DFT results

- reactant complex of the gas-phase ligand exchange Ir(acac)(CO)2 + BH3 → IrH(CO)2 + BH2OC(CH3)(CHC(CH3)(O)), singlet; acac: acetylacetonate: ωB97M-V//ωB97X-D3(BJ) (remark: not checked against measurements) ΔH(298 K) relative to separated reactants -54.3 kJ/mol
- amorphous SiO2 with 4.1 OH per nm², full inhibitor layer of butanoic acid (bound by nPrCOOH + OH* → C4H7O2* + H2O), 1.45 nm² cell, 3.4 molecules per nm²: r2SCAN+rVV10 (remark: one patch of a glass that a learned potential made; the slab has a lower form) mean interatomic distance of the O-Si bonds to the surface 1.64 Å, average Bader charge on each molecule's largest adsorbed fragment -0.84 e, change in the cell's dipole moment from the uninhibited surface (positive if its positive end points outward) 0.44 e Å
- rock-salt Ga0.75Sc0.25N doped with 2.08 at.% Y (cation basis), no applied stress, one SQS realization with cell contents Ga35Sc12YN48: HSE06 on r2SCAN+rVV10 geometries (remark: not checked against measurements) valence band offset relative to the wurtzite phase (anion-aligned) 0.58 eV, lowest unoccupied level relative to that of the wurtzite phase, aligned at the anions -0.41 eV
- Ag (space group Fm-3m), coherent twin boundary on (111), under 3% compressive strain along the plane's normal, counting the work against that constant stress: RPBE on r2SCAN geometries (remark: not checked against measurements) planar fault energy 13.0 mJ/m²
- amorphous In-Ga-Zn oxide (In:Ga:Zn = 3:1:2), Ga atom (bonded to 4 O; 3.48 Å from the defect) at interstitial H (charge +1; as a hydroxyl; nearest metals Zn at 2.3 Å, Zn at 2.4 Å, In at 2.6 Å, In at 2.6 Å and In at 2.8 Å): r²SCAN (remark: such values missed their lab check; a learned potential made the glass) C_Q(⁷¹Ga) 17.4 MHz, EFG asymmetry parameter η 0.66
- zincblende SiGe (space group F-43m, #216), (B_Si + V_Si) complex, an ordered alloy, charge -1, spin 1, about Cs symmetry, nucleus: Si with 4 Ge at 2.40 to 2.42 Å, 2.42 Å from the atom with the most spin, mean of 2 alike: HSE06 (remark: the isotropic part lacks core polarization) ²⁹Si isotropic hf coupling (Axx + Ayy + Azz)/3 -13.7 MHz, b(²⁹Si) (A∥ = a + 2b) -3.00 MHz
- CH2CHCHCH* on Rh(111): optB88-vdW//rev-vdW-DF2 (remark: the same calculation in rev-vdW-DF2 missed its lab check) formation energy w.r.t. CH4(g) + H2(g) 2.92 eV
- rock-salt-structured MgO with Mg-site Be substitution (4 in 16 f.u.), 1 SQS cell, (001) film, biax. strain +2%, sp. gr. P1, apc ≤ bpc: r2SCAN+rVV10 (remark: this method missed its lab check; r2SCAN+rVV10 missed a lab check of how strain shifts anatase's soft mode) soft phonon frequency for polarization along a 318 cm^-1, soft phonon frequency for polarization along b 262 cm^-1, frequency of the c-polarised soft phonon 442 cm^-1, relative weight of the soft mode in the phonon part of the permittivity (E ∥ a) 0.11, Δε_soft/ε_ion along b 0.12, c-axis soft-mode contribution normalized to the c-axis ionic dielectric constant 0.09
- the reactant complex of the gas-phase protolysis Rh(C2H4)2Cp + HCl → Rh(C2H4)2Cl + CpH, singlet: ωB97X-D3(BJ) entropy relative to the separated reactants at 298 K and 1 bar -142.9 J/(mol K), Hirshfeld group charge Q of the atoms originating from the first reactant 0.06 e
- a-In–Ga–Zn–O with cation ratio In:Ga:Zn = 4:1:1, O atom (neighbours Zn at 1.95 Å (which has 4 O), Zn at 1.99 Å (5 O), Zn at 2.13 Å (4 O), In at 2.14 Å (3 O); 3.32 Å from the defect) at an O vacancy holding one H (charge 0; as H on metal; the missing O was bonded to 1 In and 2 Ga; nearest metals In at 1.9 Å, Zn at 2.0 Å, In at 2.4 Å, In at 2.5 Å and Ga at 3.4 Å): LAK on r2SCAN geometries (remark: a learned potential made the glass; the structure isn't a minimum in HSE06; this form is never the stable one in HSE06) s-orbital spin population in the atom's PAW sphere 0.004 electrons, p-orbital spin population in the atom's PAW sphere 0.059 electrons
- gaseous SiH2(OH), name: dihydrido(hydroxo)silicon: binary-encounter-Bethe (BEB) theory on Hartree-Fock orbitals with an ωB97M-V threshold (remark: not checked against measurements) peak electron-impact total ionization cross section (TICS) 5.69 Å², electron energy at which the ionization cross section peaks 71 eV
- zinc-blende GaAs (space group F-43m), vacancy of As next to interstitial H, charge +1, spin 1/2, about Cs symmetry, nucleus: H with 1 Ga at 1.60 Å, part of the defect, 2.79 Å from the atom with the most spin: DD-PBE0 on HSE06 geometries (remark: this charge is never the stable one) ¹H isotropic hyperfine coupling constant 23.1 MHz, ¹H dipolar hyperfine coupling T (A∥ = a_iso + 2T) 4.83 MHz, spin-up minus spin-down electron count in the atom's Voronoi cell 0.091 electrons
- Al(CH3CH(CH2)CH3) adsorbed on Al-terminated θ-CuAl2(001): rev-vdW-DF2 net charge of the adsorbed species by Bader analysis 0.34 e, ΔΦ_ads at an area of 1.46 nm² per adsorbate -0.08 eV, upper end of the adsorbate's harmonic vibrational spectrum 3001 cm^-1
- fluorinated monoclinic HfO2(-111), with 18.3 F per nm², reaction Hf(NH2)2* + F* + NH3(g) → Hf(NH2)3* + HF(g) at a top Hf atom (originally bonded to already come out onto the surface, 6.3 Å from its site, and has 6 F), in a rebuilt form of the surface, 1.31 nm² cell: ωB97M-V//r2SCAN+rVV10 (remark: not checked against measurements; the surface has many rebuilt forms, and lower ones may exist; the surface is metastable, as it has a lower form) reaction energy ΔE for taking up the ligand 0.62 eV
- amorphous SiOCN with 11% H (modelled as Si40O40N18C10H14), reaction Si-N + NH3 → Si-NH2 + H-N of one molecule with one Si-N bond, mean over 3 typical bonds: r2SCAN on r2SCAN+rVV10 geometries (remark: barely checked against measurements; the glass is a bond-switching model; probably about 0.2 eV too low, to judge by coupled cluster on molecules; at some sites the attacked bond doesn't fully break; at some sites a higher saddle may lie on the way) TS energy (relative to the isolated molecule and bare glass) 3.05 eV
- hydroxylated α-Al2O3(0001) (15.3 nm⁻² bridging OH) with 0.7 nm⁻² of the OH exchanged for Br, reaction OH(surface) + 1/2 Br2(g) → Br(surface) + 1/2 O2(g) + 1/2 H2(g), 1.37 nm^2 surface supercell: r2SCAN+rVV10 (remark: not checked against measurements) mean reaction energy between zero coverage and this coverage 2.30 eV
- elementary step CCHCCHCC* + * → CCHCC* + CHC* on Ru(10-15): harmonic transition-state theory on RPBE//rev-vdW-DF2 log10 of the rate constant of the forward reaction in s⁻¹ at 200 °C 3.5, log10 of the rate constant of the forward reaction in s⁻¹ at 300 °C 5.2, log10 of the rate constant of the forward reaction in s⁻¹ at 400 °C 6.4, log10(k_rev/s⁻¹) at 300 °C, per site at unit coverages -0.9
- anatase TiO2, Ca_Ti, atoms exchanged with reservoirs of the pure elements: r2SCAN with HSE06 band edges (remark: not checked against measurements) defect formation enthalpy with the Fermi energy at midgap 4.69 eV, ground-state defect charge for EF − EV = Eg/2 -2 e
- diamond cubic Si (space group Fd-3m), Te on Si's site next to a vacancy of Si, net spin 1 μB at charge +1 and 2 μB at charge 0: HISS (remark: the spin is unsure; such values missed their lab check) PL band width W(0 K) for electron capture by the +1 state 0.14 eV
- V_O in an W(110)/m-HfO2(010)/W(110) stack with 5.6 extra O atoms per nm², 9.1 angstrom from the electrode's outer atomic plane at interface no. 2, inside monoclinic HfO2, bonding partners 3 Hf, 9.4×10¹³ per square centimetre: LAK (remark: one site in one model; not checked against measurements) defect formation energy for electrons exchanged with the electrode Fermi level, with respect to O2 molecules 6.76 eV, O scavenging energy, site to electrode interstitial (negative if favorable) 7.41 eV, interface segregation energy of O from this site, nearer interface (negative if favourable) 2.92 eV
- sulfur at a Σ5 coincidence-site-lattice symmetric tilt boundary in fcc Cu, (210) plane and [001] tilt axis, sitting substitutionally on Cu positions, solute excess counted as 7.0 solute atoms per nm²: PBEsol + Landauer transport (remark: the same calculation in r2SCAN missed its lab check on pure metals' clean boundaries; the solute changed the boundary's structure) ΔγGB (specific resistance change from the clean GB) 0.633 fΩ m², specific resistance 0.772 fΩ m², electron reflection coefficient R (mean) 47.3 %, area-normalized Landauer conductance 0.6118 ×10¹⁵ S/m²
- gas-phase ion-pair formation e⁻ + SeMe(NCO) → Se(NCO)⁻ + CH3⁺ + e⁻: B2GP-PLYP-D3(BJ)//ωB97X-D3(BJ) (remark: not checked against measurements) 0 K thermochemical limit for the reaction 9.75 eV
- elementary step *Al(CH3CH(CH2)CH3)2Cl → *Al(CH3CH(CH2)CH3)Cl + *CH3CH(CH2)CH3 over the Al–Ni-terminated NiAl (110) facet: harmonic transition-state theory on RPBE//rev-vdW-DF2 log10 of the rate constant of the forward reaction in s⁻¹ at 200 °C 9.5, log10 of the rate constant of the forward reaction in s⁻¹ at 300 °C 10.1, log10 of the rate constant of the forward reaction in s⁻¹ at 400 °C 10.5, log10(k_rev/s⁻¹) at 300 °C, per site at unit coverages 9.3, log10 of the reaction probability per incident gas molecule at 300 °C -9.5
- bare tetragonal SrTiO3(001), SrO-ended: r2SCAN on r2SCAN+rVV10 geometries (remark: the real surface's full reconstruction is left out) out-of-plane electronic dielectric constant at the center of a thin slab 5.6
- gas-phase reaction IrCp(CO)(PEt3) → IrCp(PEt3) + CO: PBE0-D3(BJ) (remark: not checked against measurements; a species has a lower, rearranged form) bond dissociation enthalpy at 298 K 321.3 kJ/mol, reaction entropy change at 298 K, 1 bar 183 J/(mol K)
- pair of neutral He and Cr atoms in vacuum, lowest-energy electronic state found: scalar-relativistic r2SCAN energy of the highest occupied orbital at an internuclear distance of 2 Å -3.62 eV, energy of the highest occupied orbital at an internuclear distance of 2.2 Å -3.69 eV, energy of the highest occupied orbital at an internuclear distance of 2.4 Å -3.73 eV, energy of the highest occupied orbital at an internuclear distance of 2.6 Å -3.76 eV, energy of the highest occupied orbital at an internuclear distance of 2.8 Å -3.78 eV
- clean W(110), reaction [Cl]* + Hf(NMe2)4 → NMe2* + [Cl]Hf(NMe2)3 (Hf(NMe2)4 = tetrakis(dimethylamido)hafnium) at a full inhibitor layer of trichloro(propyl)silane (bound by Si(nPr)Cl3 → SiC3H7* + 3 Cl*; 1.3 per nm²), simulation cell cross-section 1.48 nm²: rev-vdW-DF2//r2SCAN+rVV10 (remark: not checked against measurements; from a constrained structure, not a true saddle) ΔETS (vs. separated reactants) -0.60 eV, activation barrier relative to the adsorbed state 0.57 eV
- bare TiSi2 (001) substrate (C54 phase), Cl atom (in ClMoO2; bonded to Mo, and to Ti of the surface) of reacted MoO2Cl2 (split into ClMoO2 (on Si and Ti) and Cl (on Ti)), θ = 0.64 nm⁻²: RPBE ΔSCF on r2SCAN+rVV10 geometries (remark: its lab check passed, but had no case like this; the thin slab distorts; the surface is metastable, as it has a lower form; other products may be lower) Cl 2p3/2 binding energy (referenced to the Fermi level, calibrated to one measured line) 199.15 eV
- Ni⁺ + NH2⁻ ion-pair channel in electron collisions with gas-phase Ni(NH2): ωB97M-V//ωB97X-D3(BJ) (remark: not checked against measurements; the double hybrid and the other functionals disagree) 0 K thermochemical limit for the reaction 9.67 eV
- reaction Ni(EtCp)2(g) + 4 SiH3Cl(g) → NiSi2(s) + 2 cyclo[C(CCH2)CHCHCHCH](g) + 2 SiCl2(g) + 9 H2(g): ωB97M(2) with measured sublimation enthalpies and rev-vdW-DF2's formation energy of the solid (remark: the same calculation in ωB97M-V missed its lab check) 298 K reaction enthalpy 7.68 eV
- wurtzite AlN (space group P63mc), Zr on Al's site, net spin 0 μB at charge +1 and 1 μB at charge 0: HISS (remark: such values missed their lab check) reorganization energy in charge state +1, from the optimized geometry of charge state 0 0.88 eV, S (q = +1, from the q = 0 geometry) 17, effective phonon energy at charge +1, +1/0 configuration coordinate 46 meV, reorganization energy in charge state 0, from the optimized geometry of charge state +1 0.85 eV, S (q = 0, from the q = +1 geometry) 17, effective phonon energy at charge 0, +1/0 configuration coordinate 43 meV
- splitting of Si(CH3)2F–OSiH3 (a cluster mimicking low-k organosilica) at the Si–O bond by HF under aqueous conditions, 3 added explicit waters, c(etchant) = 1 mol/L, along the associative path: ωB97M-V/C-PCM//B3LYP-D4 (remark: this method missed its lab check) G(reactant complex) − G(separated reactants) at 25 °C 36.2 kJ/mol, ΔG‡(TS1) relative to separated reactants (Si–F formation + 2 H transfers, 25 °C) 77.9 kJ/mol, ΔG(INT) vs. separated reactants (adduct, 25 °C) 78.2 kJ/mol, G(TS2) − G(separated reactants) for Si–O bond breaking with H transfer at 25 °C 78.1 kJ/mol, G(product complex) − G(separated reactants) at 25 °C 26.4 kJ/mol